DFT results

WOCl(OH)3(H2O)⁻ (aq), distorted octahedral geometry, doublet spin state
functional: ωB97M-V/SMD//B3LYP-D4 with no outer waters
spin density condensed to the tungsten atom: 0.96